Within HSE06 on r²SCAN+rVV10 geometries, monoclinic ZrO2 (P21/c) (εxx = εyy = +2% referred to the polar phase's (001) plane, this phase's own lowest-energy orientation) (remark: not checked against measurements) is found to have a calculated electronic band gap of 5.3 eV.